Simulation summary

formula & symmetry & system & theory & remark & theoretical E$_g$ [eV] \\
\hline
CdHgSe$_3$Zn & #8 & - & DFT-PBEsol & doubtful: the gap is so narrow that the bands may be crossed or inverted & 0.09 \\
B$_2$BaCPt$_2$ & #139 & - & r2SCAN+rVV10 & - & 0.00 \\
Fr$_2$I$_5$Na$_3$ & #12 & - & DFT-HSE06 & - & 4.31 \\
Mo$_2$NiPt & #25 & - & optPBE-vdW & - & 0.00 \\
MoRuCu & I4mm & on the lattice of TaRuCu & DFT-r2SCAN & - & 0.00 \\
AuGeP & #160 & - & WC & - & 0.00 \\
Cu$_6$S$_4$Se$_4$SnW & #44 & +0.8% biaxial strain in the (010) plane & DFT-HSE06 & - & 1.37 \\
AlGaI$_6$Sn & #146 & +1% uniaxial strain along [1-100] & HSE06+D3(BJ) & - & 2.75 \\
B$_2$PdPt$_3$ & #6 & - & DFT (LDA) & - & 0.00 \\
F$_6$RhSb & #148 & - & DFT-HSE06 & - & 3.31 \\
ordered Cs$_{0.5}$K$_{0.5}$Li$_2$As$_{0.5}$P$_{0.5}$ & #25 & - & DFT (LDA) & - & 0.79 \\
CaPd2PSb & I4mm & - & DFT-HSE06 & - & 0.00 \\